Simulation summary

formula, space group, theory, result
cubic GaAl3P4(100) slab, P-43m, r2SCAN meta-GGA, E_surf 1.36 J m-2
beta-silver aluminium oxide, -, HSE06 hybrid DFT, ε_inf 3.52; lowest zone-centre optical mode frequency 50 cm-1; max. Gamma-point phonon frequency (incl. LO/TO splitting) 907 cm-1
CaY2Pd3Al3, Amm2, r2SCAN meta-GGA, lowest principal value of ρe-ph at 300 K from r2SCAN with any correction for spin-orbit interaction 22.31 micro-ohm cm
monoclinic Ag2HgSiSeS3, Cm, BSE on r²SCAN, S K-edge XLD 0.27 Mb; BSE depth of the lowest-energy S K-edge XAS peak below the CBM -1.7 eV